{"formula": "titanium molybdenum telluride (TiMoTe4)", "sg": "P-6m2", "case": "uniaxial [1-100] strain of -1%", "xc": "LDA", "calculated energy band gap [eV]": 0.00}
{"formula": "GeSi5", "sg": "P3m1", "case": "with the lattice vectors of SnSi5", "xc": "PET-OMat-S (machine-learned potential)", "shear modulus (VRH average) [GPa]": 54.93, "aggregate Young's modulus Y (VRH) [GPa]": 124.9, "elastic constant C11 [GPa]": 137.4, "elastic constant C12 [GPa]": 22.18, "elastic constant C13 [GPa]": 14.10, "elastic constant C33 [GPa]": 140.9}
{"formula": "SnGe4SiN8", "sg": "C2/m", "xc": "PET-OMAD-S (machine-learned potential)", "bulk modulus [GPa]": 223}
{"formula": "TaSiC2", "sg": "P3m1", "case": "ε_biax = +1.5% in the (0001) plane", "xc": "GGA-PBE", "total energy per atom referenced to zero strain [meV atom⁻¹]": 6.105, "direction-averaged in-plane stress σip (positive for tension) [GPa]": 5.713}